Simulation summary

LDA predicts that the Al2GaInN4 (11-20) surface in P3m1, No. 156 (4.9 Å thick film) (remark: doubtful: it includes the strain energy of another functional's geometry) has a γ_surf of 1.97 J m-2.
PBE gives the (110) surface of AlSb in F-43m (11.0 Å film) a γ_surf of 0.55 J m-2.